DFT results

[DFT (LDA)] BiTeO4 (Cc), neutral Te-on-Bi antisite (8-fold site), 24-atom cell, from the pure elements (remark: doubtful: it includes the strain energy of another functional's geometry): defect formation enthalpy ΔH_f = 2.3 eV
[DFT-PBEsol] La2PdAs2 (P63/mmc), neutral La(i) center, 30-atom supercell, referenced to the pure elements: defect formation enthalpy ΔH_f = 1.6 eV
[rMS-RPBEl] Mg7TiH16 (Fm-3m), neutral Ti interstitial, 24-atom cell, from the pure elements: defect formation enthalpy ΔH_f = 1.3 eV
[DFT-PBEsol] ordered Sn0.5Ge6.5C (Cm), neutral V(Ge) center (site 10 of 13), 48-atom supercell, referenced to the pure elements: defect formation enthalpy ΔH_f = -1.3 eV
[DFT-PBEsol] TiRu5Al4 (P4/mmm), neutral V(Ru) center (site 1 of 3), 40-atom supercell, referenced to the pure elements: defect formation enthalpy ΔH_f = 1.3 eV
[AM05] CuNiIrS4 (Imma), neutral Ni(Ir) center, 28-atom supercell, referenced to the pure elements (remark: doubtful: it includes the strain energy of another functional's geometry): defect formation enthalpy ΔH_f = 0.2 eV
[DFT-r2SCAN] KH (Fm-3m), neutral K(i) center, H-rich case, periodic cell with 32 atoms: defect formation enthalpy ΔH_f = 3.5 eV
[r2SCAN+SOC] Hf2Zr4CN5 (Pmmm), neutral C-on-N antisite (site 2 of 3), 48-atom cell, from the pure elements: defect formation enthalpy ΔH_f = 1.4 eV
[DFT-r2SCAN] LiBa2PtO6 (Fm-3m), neutral Li vacancy, 40-atom cell, from the pure elements: defect formation enthalpy ΔH_f = 5.1 eV
[r2SCAN+rVV10] Zr3N (R-3c), neutral V(Zr) center, N-rich case, periodic cell with 32 atoms: defect formation enthalpy ΔH_f = 2.5 eV
[DFT-r2SCAN] Hf2TaNbO8 (Cmm2), neutral O vacancy (site 4 of 4), 24-atom cell, from the pure elements: defect formation enthalpy ΔH_f = 5.7 eV
[PET-MAD-S 1.6 (machine-learned potential)] CsCuF3 (I4/mcm), neutral F vacancy (6-fold site), 30-atom cell, from the pure elements: defect formation enthalpy ΔH_f = 3.3 eV
[DFT-HSE06] MnCu2O5 (C2/m), neutral V(Cu) center (4-fold site), 32-atom supercell, referenced to the pure elements (remark: doubtful: it includes the strain energy of another functional's geometry): defect formation enthalpy ΔH_f = -1.5 eV
[PET-OMAD-S (machine-learned potential)] CdS (P1), neutral Cd vacancy (site 3 of 6), 36-atom cell, Cd-rich: defect formation enthalpy ΔH_f = 4.0 eV
[r2SCAN-L] K2PtTe2 (C2/m), neutral Pt vacancy, 35-atom cell, from the pure elements (remark: doubtful: it includes the strain energy of another functional's geometry): defect formation enthalpy ΔH_f = 1.9 eV
[r2SCAN-L] Ti3Ta2NbRu6 (I4mm), neutral Ti(Ru) center (site 2 of 3), 24-atom supercell, referenced to the pure elements (remark: doubtful: it includes the strain energy of another functional's geometry): defect formation enthalpy ΔH_f = 0.1 eV